{"formula": "MgNb₂O₄", "sg": "Pnnm", "case": "partner: Pd(001)", "xc": "r²SCAN+rVV10", "work of adhesion to Pd(001) (r2SCAN+rVV10) [J m-2]": 1.59, "r2SCAN+rVV10 wetting ratio with Pd(001)": 0.38, "γ_int with Pd(001) (r²SCAN+rVV10) [J m-2]": 2.21}
{"formula": "Ba₂TiO₄", "sg": "I4/mmm", "case": "partner: Pd(001)", "xc": "r²SCAN+rVV10", "work of adhesion to Pd(001) (r2SCAN+rVV10) [J m-2]": 1.09}